Task: estimate the DFT-PBEsol result for Hf3ZrO8 [Pmm2] (4 GPa).
Answer: longest Hf bond length in the first coordination shell 2.063 Å and relative change in volume ΔV/V0 -1.945 %

Q: What does MACE-MPA-0 (machine-learned potential) give for AgCuSn2 [P3m1]?
A: The elastic constant C44 is 23.14 GPa, the Poisson's ratio (Voigt–Reuss–Hill average) is 0.384, the polycrystalline longitudinal elastic wave velocity vl is 3.119 km s⁻¹, the isotropic aggregate VS is 1.354 km s⁻¹ and the elastic-constant Debye temperature TD is 163.3 K.